{"compound": "Mg-Pt-Sn compound Mg₂Pt₃Sn₂", "space_group": "R3m", "method": "r2SCAN", "DOS at the Fermi level (SOC included) [per eV per atom]": 0.39}
{"compound": "C₈H₁₁N₃O₄", "space_group": "P2₁", "method": "r2SCAN+rVV10", "K/G": 2.72, "longitudinal wave velocity [km/s]": 4.61, "shear wave velocity [km/s]": 2.29, "Debye-averaged speed of sound [km/s]": 2.57, "Debye temperature [K]": 376, "lower limit of lattice thermal conductivity [W m⁻¹ K⁻¹]": 1.2}
{"compound": "Co2FeSnO6", "space_group": "R3", "method": "r2SCAN+U", "N_V (300 K) [cm⁻³]": 3.3e+20, "energy separation to the next valence band of the same spin [eV]": 0.12, "energy separation between the spin-up and spin-down valence-band maxima [eV]": 0.10}
{"compound": "Fe₁₁Ge₅ (iron germanide)", "space_group": "P4/mmm", "method": "r2SCAN", "formation enthalpy [eV per atom]": 0.0}